{"formula": "gas-phase reaction CH3C(O)OH + cyclo[CH2SiH2CH2SiH2] → CH3SiH2CH2SiH2OC(CH3)O", "case": "second reactant: a molecular model of a carbosilane ring of two Si; surface modeled: a low-k organosilicate", "xc": "r²SCAN-D4//ωB97X-D3(BJ)", "remark": "not checked against measurements", "enthalpy change from reactants to products at 298 K [kJ/mol]": -174.7}
{"formula": "first intermediate in the aqueous cleavage of the Si-As bond of Si(OH)3-AsH2 (a cluster model of arsenic-doped silicon) by F⁻", "case": "3 further explicit waters, etchant at 1 mol/L, associative path; at this point: adduct", "xc": "ωB97M-V/SMD//B3LYP-D4", "Wiberg bond order between the central Si and the leaving As": 0.83, "IAO atomic charge at the Si centre [e]": 1.64, "IAO-derived partial atomic charge on the As being displaced [e]": -0.20, "Si–F Wiberg index for the newly created bond": 0.45}
{"formula": "gas-phase reaction NH2CH2CH2NH2 → 2 CH2NH2", "xc": "a collision-limit estimate on PBE0-D3(BJ) with Lindemann falloff", "remark": "not checked against measurements", "upper-limit log10 k (k in s⁻¹) at 300 °C with 100 Pa of N2 as bath gas": -8.0}
{"formula": "RhAl(110)/α-quartz SiO2(0001) CSL heterointerface (O-terminated SiO2) with interstitial H", "case": "areal solute density 1/1.25 nm⁻², commensurate 10:6 surface cells, θ = 0°, ε(SiO2) = 0.9%, -1.1%", "xc": "RPBE", "remark": "not checked against measurements; an idealized interface, with no sites tried inside the SiO2; the partner has distorted", "E_seg,min (bulk interstitial reference in RhAl, negative = bound) [eV]": -1.82}
{"formula": "rutile (titanium dioxide)", "case": "Ti vacancy, charge -1, spin 1/2, about C1 symmetry, nucleus: Ti with 6 O at 1.80 to 2.37 Å, 3.23 Å from the atom with the most spin", "xc": "HSE06", "remark": "this charge is never the stable one; the state is in doubt", "isotropic hyperfine parameter a for ⁴⁷Ti [MHz]": 0.28, "axial component of the ⁴⁷Ti hyperfine tensor, (A∥ − a_iso)/2 [MHz]": -0.37, "nuclear quadrupole coupling constant CQ of ⁴⁷Ti [MHz]": 30.6, "EFG asymmetry parameter η": 0.66, "spin density integrated over the atom's Voronoi cell [electrons]": 0.000, "p-orbital spin population in the atom's PAW sphere [electrons]": 0.001}
{"formula": "the gas-phase reaction SnMe2F2 → SnMe2F + F", "xc": "PBE0-D3(BJ)", "Sn-F bond length to the leaving ligand in the reactant [angstrom]": 1.925, "overall Wiberg-Mayer bond order between the leaving ligand and the rest of the complex": 0.59, "compliance-based force constant of the bond that breaks [N/m]": 357, "net Bader charge on the leaving group in the reactant [e]": -0.75, "bond snapping energy (electronic, unrelaxed fragments) [kJ/mol]": 516}
{"formula": "amorphous In-Ga oxide (In:Ga = 2:1)", "case": "O atom (bonded to 2 In and 1 Ga; 2.65 Å from the defect) at an O vacancy holding one H (charge +1; as H on metal; the missing O was bonded to 3 In and 1 Ga; nearest metals In at 2.1 Å, Ga at 2.1 Å, In at 2.4 Å, In at 2.6 Å and In at 3.3 Å)", "xc": "HSE06 on r²SCAN geometries", "remark": "such values missed their lab check; a learned potential made the glass", "electric quadrupole coupling constant C_Q of the O-17 nucleus [MHz]": 3.70}
{"formula": "solid Al(C2H7N)H3 (C2H7N has SMILES CNC)", "case": "molecular crystal, space group P21/c, 4 formula units per primitive cell", "xc": "r²SCAN+rVV10//rev-vdW-DF2", "remark": "the same calculation in rev-vdW-DF2 missed its lab check on differences between like compounds", "energy of sublimation in the static-lattice approximation [kJ/mol]": 93.6, "sublimation enthalpy ΔH_sub at 298 K [kJ/mol]": 87.7}
{"formula": "reaction CN* → C* + N* on Si-terminated tetragonal MoSi2(112)", "xc": "rev-vdW-DF2", "remark": "the surface itself rearranges; a much lower path may exist", "dTS(C-N), breaking bond [angstrom]": 2.05, "magnitude of the imaginary frequency at the transition state in the rigid-slab approximation [cm-1]": 338, "Bader charge on the adsorbate in the transition state (net) [e]": -3.11, "ZPE correction to the forward barrier [eV]": -0.05}
{"formula": "beta-silicon nitride", "sg": "P6_3/m", "case": "nitrogen–silicon divacancy (V_{N}–V_{Si}), charge -3, on the N site with 3 Si at 1.73 Å, atom: Si with 3 N at 1.77 to 1.80 Å, 1.5 Å from the defect", "xc": "r2SCAN", "remark": "the vacancy's electrons may be shared out unevenly", "ground-state Bader charge of Si [e]": 2.27, "Δq_Bader(Si) relative to the pristine bulk [e]": -0.81}
{"formula": "H–Si(100)(2×1) with one Si–H bond per dimer atom", "case": "C atom (in C10H24MoN3; bonded to 3 H and N; one of 2 alike) of the adsorbed product of the step Si-H* + Mo(NtBu)2(NMe2)2 → Si-Mo(NtBu)2(NMe2)* + HNMe2, surface coverage 0.85 nm⁻²", "xc": "PBEsol ΔSCF on r²SCAN+rVV10 geometries", "remark": "not checked against measurements; the product may have lower forms", "core-level C 1s binding-energy shift (relative to C bonded to 3 H and N in gaseous Mo(NtBu)2(NMe2)2) [eV]": -0.14}
{"formula": "non-crystalline Si4O5N2", "case": "reaction Si-O + HF → Si-F + H-O of one molecule with one Si-O bond, for one 1.64 Å Si–O bond selected for low transition-state energy, attacked Si coordinated by 3 O and 1 N, leaving O by 2 Si, Si–O–Si angle 94°", "xc": "PBE0-D3(BJ) on r²SCAN+rVV10 geometries", "remark": "barely checked against measurements; a learned potential made the glass; probably about 0.2 eV too low, to judge by coupled cluster on molecules", "reaction barrier measured from the free molecule and the empty glass [eV]": 0.25, "Ea (from the molecule's lowest state next to the bond) [eV]": 0.71}
{"formula": "NiAl (CsCl prototype) with Ni replaced by Mn at the Σ5 [001](310) STGB", "case": "3.86 solutes per nm² of boundary", "xc": "LDA + Landauer transport", "remark": "the same calculation in r2SCAN missed its lab check on pure metals' clean boundaries; what a magnetic solute adds depends strongly on the functional; may not be converged", "solute-induced increase in specific grain boundary resistance [fΩ m²]": 0.267, "AR [fΩ m²]": 0.817, "mean electron reflectance [%]": 45.1, "Landauer–Büttiker conductance per unit area [×10¹⁵ S/m²]": 0.5529}
{"formula": "amorphous InGaZnO4 (a-InGaZnO4)", "case": "Ga atom (bonded to 4 O; 3.37 Å from the defect) at an O vacancy (charge 0; the missing O was bonded to 2 In and 1 Zn; nearest metals In at 1.7 Å, In at 2.0 Å, Zn at 2.6 Å, Ga at 3.4 Å and Ga at 3.7 Å)", "xc": "r2SCAN", "remark": "not checked against measurements; a learned potential made the glass; with the core hole its sign may differ", "initial-state chemical shift of the Ga 1s binding energy from its mean in the defect-free film [eV]": -0.12, "initial-state Ga 1s core-level shift (CLS) from the same atom's binding energy in the pristine structure [eV]": 0.14}
{"formula": "abstraction TaF5(g) + SiCl3(g) → TaF4(g) + SiCl3F(g)", "xc": "transition-state theory with Eckart tunneling on ωB97M-V//ωB97X-D3(BJ)", "remark": "not checked against measurements; a lower saddle may exist; strong spin-orbit coupling is left out", "high-pressure-limit log₁₀(reaction efficiency per collision) at 100 °C": -7.6, "high-pressure-limit log₁₀(reaction efficiency per collision) at 200 °C": -7.2, "high-pressure-limit log₁₀(reaction efficiency per collision) at 300 °C": -6.9, "high-pressure-limit log₁₀(reaction efficiency per collision) at 400 °C": -6.7}
{"formula": "gaseous MoO2(NHSiH2NHSiH2Br)Br", "xc": "ωB97X-D3(BJ)", "dipole moment μ [D]": 3.38}
{"formula": "a-InGaZnO (In:Ga:Zn = 5:1:6)", "case": "O atom (neighbours Ga at 1.84 Å (which has 4 O), Zn at 1.95 Å (3 O), In at 2.10 Å (5 O); 2.49 Å from the defect) at an O vacancy holding two H (charge +1; as two H on metals; the missing O was bonded to 4 Zn; nearest metals Zn at 1.8 Å, Zn at 1.9 Å, Zn at 1.9 Å, Zn at 2.1 Å and Ga at 3.5 Å)", "xc": "HSE06 on r²SCAN geometries", "remark": "a learned potential made the glass; the structure isn't a minimum in HSE06; this form is never the stable one in HSE06", "spin-up minus spin-down s-electron count in the atomic PAW sphere [electrons]": 0.002, "p-orbital spin population in the atom's PAW sphere [electrons]": 0.031}
{"formula": "(001)-oriented monoclinic HfO2 on amorphous SiO2", "case": "O atom (bonded to 2 Si at 1.60 to 1.61 Å with an angle of 142°; 6.7 Å into the amorphous SiO2 from the interface) in a stack", "xc": "HSE06", "remark": "one small model of the interface", "ground-state IAO charge of O [e]": -0.93}
{"formula": "monoclinic ZrO2", "sg": "P21/c", "case": "vacancy of O next to interstitial H, charge 0, at a 3-fold site of O, C1 symmetry", "xc": "RPBE at r²SCAN's lattice", "remark": "the H fills the vacancy", "mean separation of the defect's hydrogen atom from 3 neighbouring zirconium atoms [angstrom]": 2.135}
{"formula": "the gas-phase dissociation CH2FI → CH2I + F", "xc": "CCSD(T)//ωB97X-D3(BJ)", "remark": "not checked against measurements", "BDE at 0 K [eV]": 4.56}
{"formula": "amorphous oxide of In and Zn in the atomic ratio 1:2", "case": "In atom (bonded to 5 O; 2.93 Å from the defect) at interstitial H (charge +1; as a hydroxyl; nearest metals Zn at 2.3 Å, In at 2.6 Å, In at 2.8 Å, In at 2.9 Å and Zn at 3.2 Å)", "xc": "r2SCAN", "remark": "not checked against measurements; a learned potential made the glass; without the cell's charged background, about 0.2 eV higher per unit of positive charge; with the core hole its sign may differ", "initial-state chemical shift of the In 1s binding energy from its mean in the defect-free film [eV]": 0.24, "initial-state In 1s core-level shift (CLS) from the same atom's binding energy in the pristine structure [eV]": 0.10}
{"formula": "formation of Al(CH3CH(CH2)CH3)* and F* from Al(CH3CH(CH2)CH3)F* on the CoAl(110) surface terminated by aluminum and cobalt", "xc": "harmonic transition-state theory on r²SCAN+rVV10//rev-vdW-DF2", "remark": "the same calculation in rev-vdW-DF2 missed its lab check on barriers; the slab's lower magnetic state isn't used", "log₁₀ of the forward rate constant kf (s⁻¹) at 200 °C": 7.3, "log₁₀ of the forward rate constant kf (s⁻¹) at 300 °C": 8.3, "log₁₀ of the forward rate constant kf (s⁻¹) at 400 °C": 8.9, "log10 of the reverse reaction rate per site in s⁻¹ at unit coverages and 300 °C": 11.6}
{"formula": "bixbyite indium(III) oxide", "case": "Se on the O site, each chemical potential set to the energy per atom of the pure element", "xc": "HSE06", "remark": "an unsure finite-size correction; not checked against measurements", "defect formation energy at the valence band maximum (q = +6) [eV]": -2.67}
{"formula": "gas-phase dissociation Ru(allyl)I(CO)⁻ → Ru(allyl)(CO) + I⁻", "xc": "ωB97M-V//ωB97X-D3(BJ)", "remark": "not checked against measurements", "reaction energy for dissociation at 0 K [eV]": 1.77}